Calculated properties

Calculations on an Au dopant on a Ti site in Ti6Ir7Al16 (Fm-3m, cubic) (1 out of 6) with MS-PBEl (remark: doubtful: it includes the strain energy of another functional's geometry) yield a substitution energy of -0.26 eV. With vdW-DF, we obtain for a Ca dopant on a Cu site (site 1 of 5) in Cu2WO4 (P-1, triclinic) (1 out of 8) (remark: doubtful: it includes the strain energy of another functional's geometry) a substitution energy of -4.19 eV. With r²SCAN+SOC, we obtain for a vanadium dopant on a Ti site in MgTiCu4In2 (P4/mmm, tetragonal) (1 out of 4) a substitution energy of 1.16 eV. Calculations on a P dopant on a N site (next to 3 Hf and 3 Sc) in Sc4Hf3TaN8 (R-3m, rhombohedral) (1 out of 16) with MACE-MPA-0 (machine-learned potential) yield a substitution energy of 3.12 eV. Calculations on a Sn dopant on a Ga site in La2Ni3Ga2 (P21/m, monoclinic) (1 out of 8) with HSE06 (remark: doubtful: it includes the strain energy of another functional's geometry) yield a substitution energy of 0.09 eV. With PBEsol, we obtain for a Cd dopant on a Zn site in BaAuZn2Si (I4mm, tetragonal) (1 out of 10) a substitution energy of 0.09 eV. With PET-OMAD-S (machine-learned potential), we obtain for a Ti dopant on a Sc site (site 2 of 2) in Sc3ZrPd12 (P4/mmm, tetragonal) (1 out of 6) a substitution energy of 0.71 eV. Calculations on a Ta dopant on a vanadium site (9-fold site) in SrV3O7 (Pmmn, orthorhombic) (1 out of 12) with r²SCAN yield a substitution energy of 0.32 eV. Calculations on Sn substituting for Ge in La2Ir4GeAs3 (P-4m2) (1 in 4) with vdW-DF-C09 (remark: doubtful: it includes the strain energy of another functional's geometry) yield a substitution energy of 0.97 eV. Calculations on an Al dopant on a Mg site in Mg3La4 (Cmmm, orthorhombic) (1 out of 12) with LDA (remark: doubtful: it includes the strain energy of another functional's geometry) yield a substitution energy of -0.50 eV. Calculations on a Sr dopant on a Ca site in RbCaH3 (rubidium calcium hydride) (Pm-3m, cubic) (1 out of 8) with LAK (remark: doubtful: it includes the strain energy of another functional's geometry) yield a substitution energy of 0.36 eV. With r²SCAN, we obtain for Hf substituting for Zr in ScZrP2 (R-3m) (1 in 7) a substitution energy of 0.22 eV. Calculations on a Pt dopant on a Hg site in Hg2Mo2O7 (P2/c, monoclinic) (1 out of 8) with r²SCAN yield a substitution energy of 1.33 eV. With r²SCAN, we obtain for a Zr dopant on a Hf site in HfAg3S4 (P-43m, cubic) (1 out of 4) a substitution energy of 0.02 eV. With PET-OMAD-S (machine-learned potential), we obtain for a Cd dopant on a Cu site in Cu2SnTe3 (Cm, monoclinic) (1 out of 10) a substitution energy of -0.29 eV. Calculations on a Hg dopant on an In site (next to 4 P) in In3Ga3P2As4 (P3m1, trigonal) (1 out of 9) with LDA (remark: doubtful: it includes the strain energy of another functional's geometry) yield a substitution energy of 1.13 eV.